Calculated properties

Calculations on a lead substitutional on germanium (site 3 of 4) in Ge₅Si₃ in Amm2 (1-in-20 replacement) with GGA-PBEsol yield a calculated gap between filled and empty levels of 0.000 eV. With HSE, we obtain for As substituting for Se (3-fold site) in In2ZrSe3 in P21/m (1 in 12) a calculated gap between filled and empty levels of 0.000 eV. Calculations on a carbon substitutional on nitrogen (next to 1 Al and 3 Ga) in Ga₃AlN₂P₂ in P3m1 (1-in-8 replacement) with GGA-PBEsol yield a calculated gap between filled and empty levels of 0.000 eV. With GGA-PBEsol, we obtain for a germanium substitutional on silicon in hexagonal WSi₂ (1-in-18 replacement) a calculated gap between filled and empty levels of 0.000 eV. With GGA-PBEsol, we obtain for Ga₃AlNP₃ in P3m1 a calculated gap between filled and empty levels of 0.000 eV. Calculations on a tin substitutional on bismuth (site 2 of 4) in α-BiI (6.25% Sn doping) with B3PW91 (remark: doubtful: the run may have ended in a false, metastable or unconverged electronic or spin state) yield a calculated gap between filled and empty levels of 0.000 eV, a net spin moment of the cell of 0.500 μB and a largest spin moment on one atom of 0.153 μB. With GGA-PBEsol, we obtain for a mercury substitutional on indium in wurtzite InAs (1-in-18 replacement) a calculated gap between filled and empty levels of 0.000 eV. Calculations on Zr₂Se₃Te in C2/m with DFT-LDA yield a calculated gap between filled and empty levels of 0.000 eV. Calculations on HgZnSTe in P4̄m2 with SG4 yield a calculated gap between filled and empty levels of 0.000 eV. Calculations on a bromine substitutional on chlorine in Ba₃Tm₂O₅Cl₂ in I4/mmm (1-in-4 replacement) with HSE yield a calculated gap between filled and empty levels of 5.033 eV, a net spin moment of the cell of 8 μB and a largest spin moment on one atom of 1.963 μB. Calculations on Hf substituting for Ta in TaP in I41md (1 in 18) with r²SCAN yield a calculated gap between filled and empty levels of 0.000 eV. Calculations on a neutral As vacancy in NaScAs2O7 in C2 (33-atom cell) with rMS-RPBEl yield a calculated gap between filled and empty levels of 1.210 eV.